{"formula": "Cd3Ca2SrSe6", "sg": "C2, no. 5", "xc": "DFT-PBEsol", "remark": "doubtful: the cell and its end members may not have kept one structure", "excess enthalpy over a mechanical mixture of C2/m SrCa5Se6 and C2/m SrCd5Se6 [meV/atom]": 24.36}
{"formula": "SrCa4CdSe6", "sg": "C2/m", "xc": "DFT-PBEsol", "remark": "doubtful: the cell and its end members may not have kept one structure", "excess enthalpy over a mechanical mixture of C2/m SrCa5Se6 and C2/m SrCd5Se6 [meV/atom]": 18.32}